Relaxed structures from a DFT study of interstitial C near the interface of nitrided SiO2 on 4H-SiC(11-20)

They can include metastable forms and reference structures, such as a clean host or a free molecule. Learned potentials proposed many of the starting structures, and made any amorphous part.

A periodic cell (C69H4N12O60Si107), relaxed in r2SCAN:
252
Lattice="10.6618 0 0 0 10.0772 0 0.2082 1.0451 27.3764" pbc="T T T"
N 0.214 4.685 0.024
Si 9.571 5.607 0.528
Si 2.746 0.038 0.622
C 2.927 1.923 0.581
Si 1.162 2.538 0.595
Si 8.047 0.393 0.727
Si 6.207 7.814 0.696
C 6.333 9.686 0.727
Si 6.332 2.839 0.786
C 1.194 4.372 0.775
Si 4.628 5.242 0.814
Si 0.922 7.812 0.801
N 7.919 2.147 0.898
N 6.246 4.583 0.931
N 4.651 6.996 0.926
N 9.94 7.264 0.9
N 1.068 9.57 0.883
C 0.118 2.091 2.137
Si 8.986 2.792 2.14
C 8.949 4.7 2.109
Si 0.124 0.208 2.197
Si 5.429 0.239 2.232
Si 3.67 2.687 2.224
Si 7.177 5.276 2.236
C 1.9 7.134 2.241
C 7.218 7.17 2.155
Si 3.688 7.707 2.24
Si 8.974 7.85 2.227
C 3.685 9.591 2.175
C 8.992 9.725 2.178
C 5.43 2.121 2.264
C 3.675 4.597 2.279
Si 1.94 5.259 2.263
Si 2.768 0.184 3.732
C 2.753 2.086 3.741
C 8.136 2.164 3.745
Si 0.977 2.725 3.724
C 0.969 4.62 3.746
Si 9.856 5.29 3.705
Si 8.116 0.265 3.752
Si 6.339 2.756 3.779
C 6.337 4.646 3.798
Si 4.558 5.243 3.806
C 4.556 7.141 3.797
C 9.862 7.188 3.761
Si 0.994 7.778 3.777
Si 6.329 7.788 3.75
C 0.983 9.666 3.765
C 6.338 9.681 3.756
Si 0.105 0.229 5.302
Si 5.439 0.226 5.293
C 0.104 2.122 5.284
C 5.435 2.121 5.302
Si 3.65 2.73 5.292
Si 8.996 2.761 5.294
C 3.643 4.619 5.317
C 8.994 4.65 5.275
Si 1.866 5.254 5.298
Si 7.218 5.274 5.314
C 1.878 7.151 5.306
C 7.216 7.168 5.291
Si 3.66 7.776 5.314
Si 8.989 7.796 5.304
C 3.659 9.665 5.288
C 8.989 9.686 5.292
C 2.763 2.118 6.836
C 8.096 2.132 6.834
Si 0.987 2.744 6.829
Si 6.317 2.751 6.838
C 0.983 4.632 6.837
C 6.319 4.64 6.846
Si 4.538 5.262 6.849
Si 9.874 5.273 6.826
C 9.875 7.167 6.838
Si 0.99 7.785 6.84
Si 6.32 7.789 6.831
C 0.99 9.673 6.844
C 6.32 9.677 6.832
Si 2.765 10.302 6.833
Si 8.098 10.314 6.832
C 4.544 7.159 6.851
C 0.094 2.123 8.37
C 5.424 2.128 8.369
Si 3.647 2.747 8.381
Si 8.98 2.75 8.378
C 3.647 4.636 8.382
C 8.981 4.639 8.369
Si 1.871 5.267 8.375
Si 7.205 5.273 8.378
C 1.879 7.162 8.371
C 7.21 7.166 8.365
Si 3.655 7.788 8.385
Si 8.986 7.79 8.372
C 3.651 9.677 8.377
C 8.984 9.679 8.373
Si 0.099 10.307 8.386
Si 5.428 10.311 8.366
C 2.751 2.126 9.927
C 8.083 2.128 9.921
Si 0.971 2.745 9.916
Si 6.306 2.755 9.905
C 0.977 4.634 9.91
C 6.313 4.644 9.915
Si 4.538 5.272 9.916
Si 9.863 5.267 9.913
C 4.548 7.169 9.925
C 9.877 7.163 9.905
Si 0.994 7.786 9.907
Si 6.325 7.793 9.902
C 0.985 9.675 9.936
C 6.317 9.68 9.895
Si 2.761 10.307 9.924
Si 8.094 10.311 9.912
C 5.419 2.141 11.436
Si 1.869 5.26 11.443
C 1.886 7.167 11.43
C 7.214 7.175 11.432
Si 9.001 7.793 11.439
Si 5.434 10.316 11.425
C 10.741 2.122 11.452
Si 8.957 2.74 11.475
Si 3.629 2.758 11.47
C 3.656 4.65 11.452
C 8.961 4.634 11.46
Si 7.188 5.279 11.454
Si 3.667 7.792 11.469
C 3.647 9.689 11.47
C 8.975 9.685 11.453
Si 0.091 10.301 11.486
Si 0.925 2.716 13.022
Si 6.284 2.766 12.995
C 0.965 4.619 12.989
C 6.302 4.655 13.032
Si 4.517 5.284 13.014
Si 9.878 5.277 12.974
C 4.587 7.167 13.04
C 9.922 7.164 12.971
Si 1.029 7.782 12.986
Si 6.353 7.792 12.992
C 6.325 9.687 12.963
Si 2.736 10.331 13.017
Si 8.101 10.293 13.02
C 2.7 2.139 13.051
C 8.053 2.121 13.053
C 0.982 9.671 13.087
N 10.607 2 14.335
N 5.254 2.137 14.27
N 3.526 4.621 14.326
N 2.045 7.101 14.252
N 7.357 7.133 14.291
Si 1.916 5.366 14.422
Si 8.969 7.813 14.449
N 9.038 9.574 14.355
Si 5.371 10.45 14.377
Si 3.672 2.868 14.483
Si 7.272 5.374 14.484
Si 3.617 7.819 14.504
C 3.676 9.683 14.493
Si 9.024 2.76 14.552
C 9.031 4.664 14.565
Si 10.626 10.324 14.568
H 3.17 10.044 15.399
O 6.36 10.095 15.589
O 0.955 5.15 15.741
H 8.444 2.262 15.818
O 6.48 4.928 15.823
O 9.681 7.111 15.759
Si 10.017 5.5 15.932
O 4.183 7.332 15.949
O 3.162 2.52 16.009
O 0.458 9.884 16.082
O 4.16 4.684 17.136
Si 5.746 5.046 17.24
Si 6.409 10.023 17.171
Si 3.335 3.325 17.425
O 9.592 5.071 17.431
Si 4.654 7.595 17.472
O 7.819 9.392 17.568
O 5.176 9.111 17.666
Si 0.543 9.956 17.713
O 6.398 1.425 17.764
O 5.855 6.557 17.785
O 0.421 1.428 18.122
O 1.895 3.581 18.086
O 1.956 9.385 18.24
O 6.407 3.996 18.267
O 4.212 2.511 18.528
O 3.458 7.328 18.528
O 10.095 9.143 18.585
Si 5.821 2.563 18.724
Si 0.945 2.653 19.016
Si 9.883 5.003 19.018
Si 8.538 9.291 19.002
O 10.301 3.501 19.443
O 0.445 5.991 19.428
Si 2.723 8.502 19.364
O 7.874 8.008 19.716
O 8.597 5.472 19.89
O 3.884 9.388 20.048
O 8.263 10.57 19.97
O 6.299 2.312 20.229
O 1.805 2.168 20.289
O 1.747 7.919 20.524
Si 8.381 6.86 20.715
Si 0.619 6.804 20.824
Si 7.194 1.191 20.979
O 9.825 7.404 21.245
Si 4.519 9.825 21.462
O 6.121 10.131 21.457
O 3.772 1.121 21.84
Si 2.346 1.86 21.765
O 7.329 6.642 21.91
O 8.039 1.969 22.13
O 0.974 5.821 22.068
O 1.203 0.947 22.475
O 4.144 8.631 22.487
O 2.604 3.2 22.642
O 9.614 4.183 22.67
O 6.911 4.215 22.826
Si 8.259 3.316 23.022
Si 6.683 5.794 23.137
Si 10.771 5.18 23.29
O 5.154 6.322 23.385
Si 4.771 7.872 23.762
O 6.156 8.628 24.033
Si 0.976 10.841 24.067
Si 2.299 3.384 24.222
O 10.083 6.299 24.212
O 1.155 4.502 24.309
O 10.065 10.82 24.367
O 7.478 6.023 24.52
O 8.496 2.862 24.57
O 1.758 9.54 24.583
O 1.682 2.013 24.818
O 8.675 8.345 24.752
O 7.448 10.629 24.938
O 3.601 3.722 25.113
Si 8.806 6.763 25.052
O 3.824 8.077 25.066
Si 7.265 9.044 25.094
Si 8.816 1.388 25.153
Si 2.753 9.073 25.767
Si 4.118 3.908 26.633
O 8.789 6.52 26.64
O 6.84 8.502 26.552
O 3.411 10.333 26.619
O 9.127 1.28 26.733
H 0.628 3.209 26.764
O 5.697 3.466 26.807
O 1.826 8.279 26.827
O 4.12 5.536 26.915
H 6.001 11.096 27.22

A periodic cell (C69H4N12O60Si107, charge +1, net moment 1 μB), relaxed in r2SCAN:
252
Lattice="10.6618 0 0 0 10.0772 0 0.2082 1.0451 27.3764" pbc="T T T"
N 0.397 4.915 0.055
Si 9.54 5.614 0.539
Si 2.734 0.045 0.619
C 2.88 1.961 0.576
Si 1.104 2.491 0.612
Si 8.044 0.393 0.719
Si 6.213 7.814 0.699
C 6.331 9.685 0.72
Si 6.318 2.84 0.783
C 1.222 4.395 0.794
Si 4.63 5.255 0.808
Si 0.919 7.823 0.788
N 7.907 2.15 0.896
N 6.244 4.588 0.922
N 4.651 7.004 0.921
N 9.931 7.255 0.887
N 1.055 9.579 0.883
C 0.098 2.098 2.145
C 8.957 4.693 2.094
Si 0.113 0.199 2.209
Si 5.427 0.24 2.228
Si 3.661 2.692 2.234
Si 8.957 2.782 2.152
Si 7.171 5.278 2.234
C 1.893 7.129 2.232
C 7.218 7.17 2.159
Si 3.691 7.717 2.234
Si 8.968 7.852 2.234
C 3.676 9.603 2.166
C 8.986 9.726 2.175
C 5.417 2.123 2.258
C 3.687 4.602 2.283
Si 1.984 5.274 2.339
Si 2.765 0.188 3.738
C 2.745 2.09 3.742
C 8.125 2.164 3.747
Si 0.973 2.721 3.742
C 0.965 4.618 3.745
Si 9.852 5.294 3.714
Si 8.108 0.262 3.758
Si 6.327 2.755 3.783
C 6.341 4.646 3.794
Si 4.568 5.253 3.82
C 4.551 7.149 3.792
C 9.859 7.19 3.757
Si 0.987 7.782 3.784
Si 6.327 7.793 3.758
C 0.979 9.669 3.764
C 6.331 9.684 3.752
Si 0.099 0.229 5.311
Si 5.435 0.228 5.298
C 0.097 2.122 5.285
C 5.429 2.123 5.301
Si 3.647 2.732 5.302
Si 8.988 2.761 5.302
C 3.644 4.623 5.316
C 8.992 4.651 5.271
Si 1.87 5.261 5.317
Si 7.216 5.277 5.321
C 1.875 7.155 5.304
C 7.212 7.17 5.291
Si 3.658 7.782 5.319
Si 8.983 7.798 5.311
C 3.655 9.669 5.286
C 8.983 9.687 5.291
C 2.758 2.12 6.836
C 8.092 2.134 6.833
Si 0.983 2.744 6.838
Si 6.313 2.753 6.845
C 0.979 4.633 6.835
C 6.317 4.642 6.843
Si 9.87 5.276 6.832
C 4.541 7.162 6.849
C 9.872 7.169 6.835
Si 0.986 7.788 6.848
Si 6.317 7.792 6.838
C 0.986 9.675 6.844
C 6.316 9.68 6.83
Si 2.761 10.304 6.84
Si 8.093 10.315 6.84
Si 4.537 5.266 6.858
C 0.09 2.124 8.37
C 5.42 2.13 8.368
Si 3.644 2.749 8.388
Si 8.976 2.752 8.384
C 3.644 4.638 8.382
C 8.978 4.641 8.366
Si 1.869 5.269 8.383
Si 7.203 5.275 8.384
C 1.875 7.163 8.37
C 7.207 7.168 8.364
Si 3.651 7.79 8.391
Si 8.982 7.792 8.378
C 3.647 9.679 8.376
C 8.98 9.681 8.372
Si 0.095 10.308 8.393
Si 5.425 10.313 8.371
C 2.748 2.127 9.927
C 8.079 2.13 9.919
Si 0.969 2.746 9.922
Si 6.303 2.757 9.91
C 0.974 4.635 9.909
C 6.31 4.645 9.913
Si 4.535 5.274 9.922
Si 9.86 5.269 9.918
C 4.545 7.171 9.923
C 9.874 7.164 9.903
Si 0.99 7.787 9.912
Si 6.321 7.795 9.907
C 0.982 9.677 9.936
C 6.314 9.682 9.895
Si 2.758 10.308 9.93
Si 8.09 10.313 9.917
C 5.416 2.142 11.435
Si 1.867 5.261 11.448
C 1.883 7.168 11.43
C 7.211 7.176 11.432
Si 8.997 7.794 11.444
Si 5.431 10.318 11.43
C 10.738 2.123 11.452
Si 8.954 2.741 11.479
Si 3.627 2.759 11.475
C 8.958 4.635 11.458
C 3.653 4.651 11.451
Si 7.185 5.28 11.458
Si 3.664 7.793 11.473
C 3.644 9.69 11.47
C 8.972 9.686 11.453
Si 0.088 10.302 11.492
Si 0.922 2.717 13.026
Si 6.282 2.767 12.998
C 0.962 4.62 12.989
C 6.299 4.656 13.031
Si 4.514 5.285 13.018
Si 9.875 5.278 12.975
C 4.584 7.168 13.038
C 9.919 7.165 12.971
Si 1.026 7.783 12.989
Si 6.349 7.793 12.995
C 6.322 9.687 12.963
Si 2.733 10.332 13.02
Si 8.098 10.294 13.024
C 2.697 2.14 13.05
C 8.051 2.122 13.052
C 0.979 9.671 13.086
N 10.604 1.999 14.334
N 5.252 2.137 14.269
N 3.523 4.621 14.325
N 2.043 7.101 14.251
N 7.354 7.133 14.291
Si 1.914 5.366 14.426
N 9.036 9.575 14.355
Si 5.369 10.451 14.38
Si 3.671 2.869 14.486
Si 7.27 5.374 14.486
Si 3.615 7.819 14.506
Si 8.966 7.814 14.453
C 3.673 9.684 14.494
Si 9.022 2.761 14.554
C 9.028 4.664 14.561
Si 10.624 10.324 14.57
H 3.167 10.044 15.401
O 6.36 10.095 15.589
O 0.95 5.148 15.741
H 8.44 2.262 15.819
O 6.48 4.923 15.822
O 9.678 7.108 15.76
Si 10.012 5.498 15.93
O 4.188 7.327 15.944
O 3.161 2.517 16.008
O 0.46 9.879 16.078
O 4.164 4.679 17.135
Si 5.749 5.041 17.242
Si 6.411 10.017 17.171
Si 3.338 3.322 17.426
O 9.576 5.056 17.422
Si 4.657 7.589 17.469
O 7.819 9.379 17.563
O 5.175 9.107 17.664
Si 0.545 9.952 17.71
O 6.404 1.417 17.77
O 5.859 6.553 17.785
O 0.417 1.425 18.115
O 1.896 3.578 18.083
O 1.961 9.388 18.241
O 6.411 3.991 18.268
O 4.214 2.505 18.528
O 3.457 7.321 18.52
O 10.099 9.135 18.582
Si 5.824 2.558 18.724
Si 0.944 2.649 19.006
Si 9.876 4.993 19.006
Si 8.542 9.283 18.994
O 10.305 3.499 19.443
O 0.435 5.994 19.398
Si 2.725 8.494 19.356
O 7.882 8.001 19.719
O 8.595 5.459 19.89
O 8.265 10.561 19.965
O 3.888 9.37 20.054
O 6.3 2.305 20.231
O 1.807 2.16 20.279
O 1.749 7.909 20.518
Si 8.386 6.848 20.71
Si 0.623 6.791 20.798
Si 7.195 1.178 20.969
O 9.833 7.38 21.251
Si 4.524 9.815 21.461
O 6.124 10.121 21.461
Si 2.349 1.853 21.749
O 3.769 1.107 21.845
O 7.336 6.633 21.913
O 0.99 5.783 22.026
O 8.039 1.944 22.134
O 1.196 0.958 22.473
O 4.163 8.63 22.505
O 2.609 3.193 22.633
O 9.621 4.152 22.659
O 6.917 4.2 22.829
Si 8.262 3.294 23.01
Si 6.688 5.779 23.129
Si 10.782 5.157 23.243
O 5.162 6.31 23.4
Si 4.793 7.865 23.768
O 6.19 8.595 24.055
Si 0.982 10.845 24.06
Si 2.296 3.38 24.204
O 10.101 6.29 24.159
O 1.153 4.502 24.301
O 10.076 10.796 24.383
O 7.489 6.008 24.517
O 8.499 2.845 24.566
O 1.784 9.551 24.57
O 1.673 2.022 24.827
O 8.714 8.319 24.804
Si 8.834 6.726 25.015
O 7.465 10.599 24.973
O 3.59 3.733 25.107
O 3.853 8.088 25.083
Si 7.293 9.013 25.115
Si 8.825 1.376 25.152
Si 2.773 9.091 25.752
Si 4.103 3.927 26.618
O 8.887 6.381 26.601
O 6.885 8.46 26.58
O 3.411 10.358 26.62
O 9.143 1.297 26.74
H 0.538 3.316 26.761
O 5.67 3.47 26.813
O 1.835 8.306 26.819
O 4.095 5.55 26.924
H 6 11.088 27.209

A periodic cell (C69H4N12O60Si107, charge +2), relaxed in r2SCAN:
252
Lattice="10.6618 0 0 0 10.0772 0 0.2082 1.0451 27.3764" pbc="T T T"
N 0.455 4.999 0.114
Si 9.513 5.624 0.545
Si 2.737 0.04 0.614
C 2.867 1.973 0.571
Si 1.08 2.416 0.607
Si 8.044 0.397 0.708
Si 6.219 7.818 0.695
C 6.331 9.688 0.714
Si 6.312 2.844 0.776
C 1.236 4.38 0.753
Si 4.633 5.265 0.793
Si 0.919 7.834 0.779
N 7.9 2.154 0.892
N 6.242 4.594 0.915
N 4.653 7.011 0.918
N 9.931 7.254 0.885
N 1.054 9.586 0.885
C 0.089 2.103 2.142
C 8.955 4.694 2.09
Si 0.108 0.193 2.216
Si 5.43 0.244 2.223
Si 3.656 2.689 2.234
Si 8.942 2.781 2.151
Si 7.163 5.284 2.231
C 1.893 7.133 2.234
C 7.218 7.174 2.159
Si 3.699 7.726 2.228
Si 8.964 7.857 2.24
C 3.676 9.611 2.163
C 8.983 9.73 2.173
C 5.411 2.128 2.252
C 3.685 4.605 2.273
Si 2.019 5.306 2.41
Si 2.765 0.191 3.74
C 2.742 2.093 3.74
C 8.12 2.168 3.745
Si 0.972 2.715 3.747
C 0.954 4.615 3.73
Si 9.841 5.302 3.716
C 6.328 9.688 3.749
Si 8.104 0.265 3.761
Si 6.32 2.755 3.782
C 6.338 4.648 3.788
Si 4.573 5.264 3.83
C 4.549 7.154 3.791
C 9.856 7.194 3.757
Si 0.978 7.79 3.793
Si 6.328 7.799 3.76
C 0.977 9.674 3.765
Si 0.093 0.232 5.318
Si 5.433 0.232 5.301
C 0.092 2.125 5.282
C 5.425 2.127 5.298
Si 3.645 2.732 5.307
Si 8.981 2.764 5.303
C 3.641 4.626 5.312
C 8.987 4.654 5.267
Si 1.875 5.27 5.332
Si 7.212 5.283 5.324
C 1.872 7.158 5.304
C 7.208 7.174 5.29
Si 3.656 7.789 5.323
Si 8.978 7.804 5.316
C 3.652 9.673 5.284
C 8.979 9.691 5.289
C 2.754 2.123 6.835
C 8.088 2.137 6.831
Si 0.978 2.743 6.842
Si 6.31 2.756 6.848
C 0.972 4.634 6.83
C 6.314 4.645 6.84
Si 9.863 5.281 6.835
C 4.537 7.165 6.847
C 9.868 7.173 6.834
Si 6.314 7.797 6.842
C 0.982 9.679 6.843
C 6.313 9.683 6.829
Si 2.758 10.307 6.845
Si 8.089 10.319 6.844
Si 4.538 5.271 6.865
Si 0.979 7.793 6.855
C 0.086 2.127 8.368
C 5.416 2.133 8.366
Si 3.64 2.751 8.393
Si 8.972 2.755 8.388
C 3.64 4.64 8.379
C 8.974 4.643 8.364
Si 1.868 5.275 8.387
Si 7.199 5.279 8.388
C 1.872 7.166 8.369
C 7.203 7.171 8.363
Si 3.648 7.795 8.395
Si 8.977 7.796 8.382
C 3.644 9.682 8.376
C 8.977 9.684 8.371
Si 0.09 10.312 8.399
Si 5.421 10.316 8.375
C 2.745 2.13 9.926
C 8.077 2.133 9.918
Si 0.965 2.748 9.925
Si 6.299 2.759 9.914
C 0.97 4.637 9.906
C 6.307 4.648 9.912
Si 4.533 5.277 9.926
Si 9.855 5.272 9.92
C 4.542 7.173 9.922
C 9.87 7.166 9.902
Si 0.985 7.791 9.918
Si 6.318 7.798 9.911
C 0.979 9.679 9.935
C 6.31 9.685 9.894
Si 2.755 10.311 9.934
Si 8.087 10.316 9.922
C 5.413 2.144 11.435
C 1.88 7.169 11.429
C 7.208 7.178 11.431
Si 8.994 7.797 11.448
Si 5.428 10.32 11.434
C 10.735 2.125 11.452
Si 8.951 2.743 11.482
Si 3.623 2.761 11.48
C 8.956 4.637 11.456
C 3.65 4.653 11.45
Si 1.865 5.264 11.451
Si 7.182 5.283 11.461
Si 3.661 7.796 11.477
C 3.641 9.692 11.471
C 8.97 9.688 11.453
Si 10.747 10.305 11.497
Si 0.92 2.719 13.03
Si 6.28 2.769 13
C 0.96 4.622 12.988
C 6.296 4.658 13.03
Si 4.512 5.288 13.022
Si 9.872 5.28 12.978
C 4.581 7.17 13.037
C 9.916 7.167 12.97
Si 1.022 7.786 12.994
Si 6.347 7.796 12.999
C 6.319 9.689 12.963
Si 2.731 10.335 13.025
Si 8.095 10.297 13.029
C 2.696 2.142 13.051
C 8.049 2.124 13.052
C 0.977 9.673 13.085
N 2.042 7.103 14.249
N 10.601 2 14.333
N 5.249 2.139 14.267
N 3.52 4.622 14.324
N 7.352 7.134 14.29
Si 1.912 5.368 14.43
N 9.035 9.575 14.354
Si 5.368 10.453 14.386
Si 3.67 2.871 14.492
Si 7.268 5.375 14.49
Si 3.614 7.822 14.511
Si 8.962 7.815 14.459
C 3.672 9.686 14.497
Si 9.019 2.763 14.558
C 9.026 4.665 14.559
Si 10.624 10.325 14.576
H 3.167 10.045 15.405
O 6.364 10.097 15.588
O 0.947 5.149 15.74
H 8.435 2.261 15.819
O 6.478 4.919 15.821
O 9.676 7.108 15.76
Si 10.01 5.497 15.934
O 4.192 7.324 15.941
O 3.16 2.516 16.009
O 0.464 9.873 16.076
O 4.166 4.676 17.133
Si 5.751 5.037 17.246
Si 6.413 10.014 17.172
Si 3.34 3.32 17.43
O 9.568 5.047 17.419
Si 4.66 7.586 17.468
O 7.821 9.37 17.561
O 5.175 9.105 17.659
Si 0.548 9.949 17.71
O 6.409 1.414 17.771
O 5.863 6.551 17.782
O 0.414 1.423 18.105
O 1.897 3.576 18.083
O 1.966 9.39 18.241
O 6.414 3.988 18.27
O 4.217 2.502 18.53
O 3.457 7.317 18.514
O 10.103 9.129 18.579
Si 5.828 2.555 18.726
Si 0.942 2.644 19
Si 9.872 4.986 19.003
Si 8.546 9.276 18.992
O 10.305 3.494 19.443
O 0.43 5.992 19.384
Si 2.728 8.489 19.352
O 7.889 7.996 19.72
O 8.594 5.449 19.892
O 8.268 10.554 19.962
O 3.894 9.358 20.057
O 6.303 2.299 20.234
O 1.806 2.146 20.27
O 1.751 7.903 20.513
Si 8.391 6.841 20.709
Si 0.628 6.782 20.785
Si 7.198 1.169 20.965
O 9.84 7.363 21.256
Si 4.53 9.808 21.459
O 6.129 10.114 21.465
Si 2.351 1.842 21.736
O 3.768 1.097 21.847
O 7.343 6.628 21.917
O 1.005 5.762 22.004
O 8.042 1.93 22.137
O 1.196 0.954 22.471
O 4.173 8.628 22.515
O 2.606 3.185 22.624
O 9.626 4.14 22.654
O 6.922 4.191 22.834
Si 8.266 3.283 23.003
Si 6.696 5.77 23.126
Si 10.793 5.145 23.218
O 5.172 6.301 23.413
Si 4.806 7.858 23.768
O 10.121 6.292 24.13
O 6.205 8.581 24.068
Si 0.986 10.84 24.053
Si 2.292 3.373 24.189
O 1.151 4.495 24.299
O 10.083 10.78 24.392
O 7.503 6 24.518
O 8.507 2.837 24.564
O 1.791 9.548 24.57
O 1.673 2.018 24.83
O 8.736 8.308 24.826
Si 8.856 6.711 24.989
O 7.476 10.586 24.998
Si 8.835 1.371 25.149
O 3.584 3.733 25.099
O 3.868 8.085 25.093
Si 7.311 8.999 25.122
Si 2.784 9.089 25.742
Si 4.099 3.934 26.6
O 8.952 6.326 26.577
O 6.911 8.44 26.594
O 3.414 10.359 26.622
O 9.159 1.308 26.743
H 0.513 3.334 26.744
O 5.66 3.474 26.811
O 1.844 8.312 26.823
O 4.083 5.554 26.924
H 6.002 11.088 27.201
